DFT results

## CsCuS [Cmcm]
r2SCAN+rVV10 results
m$_{e}$*: 0.38 m₀

## β-MoO3 [P21/c]
DFT-r2SCAN results
m$_{e}$*: 0.67 m₀

## Ba$_{3}$Sb$_{2}$ [I$\bar{4}$2d, #122]
r2SCAN+rVV10 results
m$_{e}$*: 0.57 m₀

## Cs$_{3}$Mg$_{2}$HgCl$_{9}$ [P$\bar{3}$m1, #164]
r2SCAN+rVV10 results
m$_{e}$*: 0.41 m₀

## rhombohedral BaBiO$_{3}$
DFT-r2SCAN results
m$_{e}$*: 0.26 m₀

## KCaCrCl$_{6}$ [P$\bar{3}$1c, #163]
r2SCAN+U+rVV10 results
m$_{e}$*: 33.00 m₀

## Sr$_{3}$In$_{2}$Ge$_{3}$O$_{12}$ garnet
DFT-r2SCAN results
m$_{e}$*: 0.34 m₀

## Sr$_{2}$ZnO$_{2}$Br$_{2}$ [I4/mmm, #139]
r2SCAN+rVV10 results
m$_{e}$*: 0.39 m₀

## Ag₂Sc₂USe₆ [No. 12]
r2SCAN+rVV10 results
m$_{e}$*: 4.10 m₀

## SnGeTe$_{2}$ [R$\bar{3}$m, #166]
r2SCAN+rVV10 results
m$_{e}$*: 0.13 m₀

## CuB₄O₇ [Cmcm, orthorhombic]
DFT-r2SCAN results
m$_{e}$*: 12.00 m₀

## Cs$_{3}$Cu$_{2}$Cl$_{7}$ [Ccce, #68]
r2SCAN+rVV10 results
m$_{e}$*: 7.70 m₀

## BaLaAgTe2Se [Cmcm]
r2SCAN+rVV10 results
m$_{e}$*: 0.61 m₀

## NaLaCr2O8 [I-4m2]
DFT-r2SCAN results
m$_{e}$*: 1.40 m₀

## Sr₃CoTaO₇ [No. 41]
r2SCAN+U results
m$_{e}$*: 0.57 m₀

## K$_{3}$CaZn$_{2}$F$_{9}$ [P$\bar{3}$m1, #164]
DFT-r2SCAN results
m$_{e}$*: 0.54 m₀